We ran r2SCAN+D3(BJ) on Al3 B5 Sb8 [P3m1, #156] and found that its computed band-gap energy is 0.0 eV. We ran PBE+D3(BJ) on In2Ga6Se5S3 [P3m1] (-0.8% uniaxial strain along [11-20]) and found that its length of lattice vector a is 3.765 Å, its cell length c is 31.93 Å, its volumetric mass density is 4.849 g/cm^3, its avg. NN distance rNN is 2.467 Å, its shortest S nearest-neighbour distance is 2.391 Å and its longest center-to-vertex distance in the S coordination polyhedron is 2.508 Å.